Task: estimate the HSE06 on r²SCAN geometries result for the recoil ejection of SiBr from the surface of initially clean Si(100)-p(2×2) (asymmetric dimers) with 0.8 HBr/nm² added (recoil group: whole SiBr, direction: outward normal, Si-Si bonds to surface: 3, depth of group's Si below highest atom: 2.09 Å, cell: 1.18 nm², temperature: 0 K) (remark: the same calculation in r2SCAN missed its lab check on differences between elements' cohesive energies).
Answer: energy cost of removing a neutral SiBr group with both fragment and surface held rigid 6.42 eV